DFT results

Compound	Space group	System	Method	Remark	Vertical emission energy if radiative (hole capture at charge -1) [eV]
monoclinic HfO2	P21/c	Sn on Hf's site, net spin 0 μB at charge 0 and 1 μB at charge -1	HISS	one charge is never the lowest (negative U); the host also self-traps holes; such values missed their lab check	4.01